Computed values

r²SCAN+U predicts that Li3TiV2O6 [P-1] has an electron effective mass of 2.10 m_e.
r²SCAN+rVV10 gives Rb3HCl2 [P-3m1] an electron effective mass of 0.49 m_e.
r²SCAN+rVV10 predicts that Ba3AlSe4Cl [Pnma] has an electron effective mass of 0.93 m_e.
r2SCAN gives KH2PO4 [P-1] an electron effective mass of 0.53 m_e.
r²SCAN+rVV10 predicts that C7H10F6O4 [C2/c] has an electron effective mass of 1.50 m_e.
r2SCAN gives BaPb3O4 [P-62c] an electron effective mass of 0.37 m_e.
r²SCAN+U predicts that Sr5Fe4WO15 [C2/m] has an electron effective mass of 0.73 m_e.
r2SCAN gives Mg2ScPaN4 [P2/m] an electron effective mass of 1.30 m_e.
r2SCAN gives Lu3NbO7 [P-1] an electron effective mass of 2.40 m_e.
r²SCAN+U predicts that ZrVO4 [C2/m] has an electron effective mass of 9.00 m_e.
r2SCAN gives Rb2K3TlF6 [C2/m] an electron effective mass of 1.10 m_e.
r2SCAN gives LiRa2AtO6 [Fm-3m] an electron effective mass of 0.54 m_e.
r²SCAN+U+rVV10 predicts that VNCl4 [P-1] has an electron effective mass of 12.00 m_e.
r²SCAN+rVV10 gives Fr2PbCl6 [Fm-3m] an electron effective mass of 0.55 m_e.
r²SCAN+rVV10 gives CaSnCl6 [C2/m] an electron effective mass of 0.74 m_e.
r2SCAN gives KScF4 [C2/m] an electron effective mass of 4.20 m_e.